DFT results

formula; system; method; remark; removal energy (at the easiest site found, with any ligands taken from the surface) [eV]
initially bare Mo(110), after adsorbing 14.3 Br per nm²; removal of one surface atom as MoBr3(g), 0.84 nm² cell; r2SCAN+rVV10; "not checked against measurements; a rebuilt layer, which a real surface needn't reach; an upper bound"; 1.39
hydroxylated rutile SnO2(110), with 4.7 terminal OH and 4.7 bridging OH per nm², after adsorbing 1.6 HCl per nm²; removal of one surface atom as H2O(g), 1.29 nm² cell; r2SCAN+rVV10; "not checked against measurements; an upper bound; sensitive to the slab's thickness"; 0.96
α-Al2O3(0001) following HCl adsorption on the bare surface to θ = 5.1 nm⁻²; removal of one surface atom as H2O(g), 1.37 nm² cell; HSE06//r2SCAN+rVV10; "not checked against measurements; an upper bound"; 2.21
GaN(10-10) slab with 3.0 HF per nm² adsorbed on its originally bare surface; removal of one surface atom as GaF3(g), 0.99 nm² cell; HSE06//r2SCAN+rVV10; "not checked against measurements; an upper bound"; 6.43
clean p(2×2)-reconstructed Ge(100) surface with asymmetric (buckled) dimers after uptake of 12.5 Br atoms/nm²; removal of one surface atom as GeBr4(g), 1.28 nm² cell; RPBE//r2SCAN+rVV10; "not checked against measurements; a rebuilt layer, which a real surface needn't reach; an upper bound"; -0.22
initially clean amorphous InGaZnO4 after adsorption of 12.0 HF/nm²; removal of one surface atom as H2O(g), 1.16 nm² cell; RPBE//r2SCAN+rVV10; "not checked against measurements; a rebuilt layer, which a real surface needn't reach; an upper bound; one patch of a glass that a learned potential made"; 0.47
rearranged form of fluorinated monoclinic ZrO2(-111), with F, after adsorbing 3.0 HF per nm²; removal of one surface atom as H2O(g), 1.33 nm² cell; RPBE//r2SCAN+rVV10; "not checked against measurements; a rebuilt layer, which a real surface needn't reach; an upper bound"; 0.99
N-adsorbed Al(110) (θ = 4.4 N/nm², initially adsorbate-free surface); removal of one surface atom as Al(g), 0.90 nm² cell; rev-vdW-DF2//r2SCAN+rVV10; "not checked against measurements; a rebuilt layer, which a real surface needn't reach; an upper bound"; 3.49